First-principles data

compound; space group; case; functional; remark; surface energy [J/m2]
LaIrGe3 (100) surface; #107; film 11.2 angstroms in thickness; PBE+rVV10L; doubtful: it includes the strain energy of another functional's geometry; 1.16
rutile germanium(IV) oxide (101) surface; #136; film 4.8 angstroms in thickness; MACE-MPA-0+D3(BJ) (machine-learned potential); -; 1.25
zinc-blende cadmium(II) telluride (110) surface; #216; film 7.0 angstroms in thickness; DFT-PBEsol; -; 0.30
NaCoO2; Pmmn; (010) surface, 6.5 Å film; DFT-PBEsol; -; 0.44
ordered Cd0.5Zn0.5O (11-20) surface; #160; film 6.6 angstroms in thickness; DFT (LDA); -; 0.91
elemental rhodium (Rh); #225; (001) slab, film 23.0 angstroms in thickness; DFT (LDA); doubtful: it includes the strain energy of another functional's geometry; 3.03
mohite (dicopper tin trisulfide); -; (010) slab, film 5.7 angstroms in thickness; DFT (LDA); doubtful: it includes the strain energy of another functional's geometry; 0.63
NaBi3; P63/mmc; (0001) surface, 5.6 Å film; DFT-PBEsol; -; 0.33